Computed values

Zn2HfO4 (Imma), Cd substituting for Zn (4-fold site), 1 in 8 by MACE-MPA-0 (machine-learned potential) => energy of substitution 0.7 eV
Ti2HfN (Cmmm), point defect Pb_Ti, substitution level 1/18 by DFT-LDA (remark: doubtful: it includes the strain energy of another functional's geometry) => energy of substitution 3.2 eV
Cu8Mg3Sr (P3m1), point defect Cd_Mg (next to 12 Cu and 4 Mg), substitution level 1/9 by r2SCAN+rVV10 => energy of substitution 0.3 eV
SnCu3 (P63/mmc), point defect Ru_Cu, substitution level 1/18 by PET-OMAD-S (machine-learned potential) => energy of substitution 0.3 eV